Simulation summary

r2SCAN, of the electrons alone, at long wavelengths predicts that LaDyTi₂O₅S₂ (C2/m) has a birefringence Δn of 0.019 and a n of 2.490. DD-RSH-CAM with spin-orbit coupling gives NaCuAl2Te4 (Pc) a calculated difference between the lowest direct and fundamental band gaps (E_dir − Eg) in DD-RSH-CAM of 0.00 eV. DFT (r2SCAN) gives Na₅Te (Pmmn) a volumetric mass density of 2.02 g cm⁻³, a cohesive energy of the solid of 1.70 eV atom⁻¹ and a D(EF) of 0.324 per eV per atom. DFT (r2SCAN) gives Sc₈ZrN₆ (R3̄) a bulk modulus B0 of 133 GPa. DFT (r2SCAN) gives the (11-21) surface of Nb9Ge2Sb (P-3c1) a γ_surf of 2.1 J/m^2. DFT (PBEsol) predicts that CuIrTe₂ (P3̄m1) has a ρph(300 K) along the most conductive axis of 22.92 μΩ cm, a ratio of the largest to the smallest principal resistivity of 1.42, a ρph(77 K) from Ziman's resistivity formula of 5.07 μΩ cm, a phonon-limited TCR at 300 K of 0.347 % per K, a τ_Drude(300 K) of 15.0 fs and a PBEsol plasma energy of 3.58 eV. DFT (r2SCAN) gives ordered Hf₀.₅Ti₀.₅Nb (F4̄3m) a mean atomic volume of 19 Å³ per atom. DFT (r2SCAN) gives Be2NiO3 (Cmc21) a largest site-resolved magnetic moment of 1.59 μB, a magnetisation μ0M of 0.00 T and a magnetic energy difference ΔE = E_other − EFM (lowest-energy other order) of -50 meV per magnetic atom. DFT (r2SCAN) predicts that SrTi2SnO6 (I4mm) has a calculated Eg of 1.3 eV. DFT (r2SCAN) gives KSr3Ti2Ta2O12 (R-3m) a volumetric mass density of 6.33 g cm⁻³, a ΔE vs. competing phases of 0 meV per atom, a cohesive energy of the solid of 6.56 eV atom⁻¹ and a D(EF) of 0.13 per eV per atom. DFT (r2SCAN) gives Zr₆NbN₈ (Amm2) (no spin) an enthalpy of formation of -1.8 eV atom⁻¹. r2SCANh gives Si₁₆BC₁₄N (Pmm2) a calculated Eg of 1.6 eV. HSE06 with spin-orbit coupling gives KNaSrHgSbAs (Pmc2₁) a uniaxial spin fraction at the CB edge (HSE06) of 77 %, a CB-edge spin splitting Δc from HSE06 of 20 meV, an energy gap Eg from the HSE06 hybrid functional with spin–orbit interaction of 0.54 eV, a fraction of the valence-band-edge spin texture along a single axis (HSE06) of 98 %, a VB-edge spin splitting Δv from HSE06 of 30 meV and a VBM Rashba splitting coefficient calculated with HSE06 of 1.27 eV Å. r2SCAN, from the elastic constants gives NaCaTi2W2Co4GeAs5 (Pm) a longitudinal elastic wave velocity of the polycrystalline aggregate of 5.04 km s⁻¹, a vt (polycrystal) of 2.83 km s⁻¹ and an elastic Debye temperature of 361 K. DFT (r2SCAN) gives InS (R3̄m) a modulus of elasticity in shear of 22 GPa and an elastic modulus of 58 GPa. DFT (r2SCAN) predicts that Cs₃LiMgSe₂I₂ (I4̄m2) (carriers: electrons, per-atom: 0.1) has a SC transition temperature (r2SCAN, electron-doped, 0.1 e⁻/atom) of 0.5 K, an anisotropic Tc at a doping of 0.1 electrons per atom (r2SCAN) of 1.3 K, a λ (r2SCAN, electron doping of 0.1 e/atom) of 0.45 and an ω_log (r2SCAN, electron doping of 0.1 e/atom) of 7.3 meV. DFT (r2SCAN) gives Bi₂ThO₄F₂ (C2/c) a mean atomic volume of 16 Å³ per atom. r2SCAN+U predicts that BeFeSiO₄ (R3) has a mean atomic volume of 11 Å³ per atom. r2SCAN+rVV10 gives LuZnHfN₃ (R3m) (temperature: 300) a r2SCAN BTE lattice thermal conductivity along c at 300 K of 9.33 W/(m·K). hybrid DFT (HSE06) gives WSi₄As₂P₄ (P6̄m2) a calculated Eg of 0.7 eV. r2SCAN+rVV10 gives MgPt₂Ga₂ (P3̄m1) a magnetic moment of 0.0 μB per atom. DFT (r2SCAN) gives Sc₂NSe (P6₃/mmc) an enthalpy of formation of -1.9 eV atom⁻¹. DFT (r2SCAN) gives Li16Cu5Al11 (F-43m) a mean atomic volume of 14 Å³ per atom. DFT (r2SCAN) gives NbMoN (I4₁md) a calculated Eg of 0.0 eV.